Calculated properties

According to r2SCAN+rVV10, ordered W$_{0.5}$Mo$_{0.5}$Te$_{2}$ in Cc, No. 9 (remark: doubtful) has an effective mass of electrons of 0.49 m₀.
At the SCAN level, Zn7SeSTe5 in Cm, no. 8 shows an effective mass of electrons of 0.11 m₀.